Calculated properties

Crystal	Space group	Case	Functional	Remark	Result	measured
BiClSe	Pnma	-	r2SCAN+SOC	doubtful: it includes the strain energy of another functional's geometry	formation energy -0.7 eV/atom	-
AgSrTe₃V	P2₁/m	neutral antisite vanadium on the silver sublattice, 24-atom cell	PBEsol+DMFT	-	largest lasting moment of a d shell in the paramagnet 2.923 μB; largest instantaneous moment of a d shell 3.123 μB	-
Bi₂Sb₄SeTe₈	C2/m	2D slab, 1 layer	LDA	doubtful: it includes the strain energy of another functional's geometry	formation energy -0.1 eV/atom	-
Ge₂Hf₂Ti	P4/mbm	-	SevenNet-l3i5 (machine-learned potential)	-	volume 18 Å³/atom	-
(1 0 1)-oriented Ge₂IrTi₂ surface	P4/mnc	9.6 Å film	r2SCAN	-	mean distance to the nearest neighbour 2.517 Å; distance between the film's outermost nuclei 9.129 Å; shortest distance between two atoms 2.469 Å	-
(0 1 0)-oriented CuScSrTe₃ surface	P2₁/m	8.4 Å film	MS1	-	electron affinity 3.3 eV	-
KNaO₆Ru₂	C2/c	-	r2SCAN	not the ground state	calculated band gap 0.9 eV	-
chalcopyrite AgInS₂	-	substitutional germanium impurity at the indium site, 1 in 8	r2SCAN+D3(BJ)	-	substitution energy 1.9 eV	-
Ga3P2As	Cc	neutral As-on-Ga antisite (site 2 of 3), 36-atom cell	HSE06	doubtful	calculated widest gap near the Fermi level 0.714 eV	-
CrO2F2	P21/c	S substituting for O (site 1 of 2), 1 in 16	r2SCAN	doubtful: a label or description may not fit the structure that was computed	calculated widest gap near the Fermi level 1.564 eV; calculated gap between filled and empty levels 1.564 eV	-
BaMnO₃	R3m	-	r2SCAN+rVV10	-	largest spin moment on one atom 2.548 μB	BaMnO3 (hexagonal, P63/mmc): ordered moment = 3 μB (for Mn, 1.8 K)
AsIn₄P₂Sb	P3m1	neutral indium vacancy defect (next to 3 P and 1 Sb), 32-atom cell, from the pure elements	r2SCAN+rVV10	doubtful	formation energy 3.4 eV	-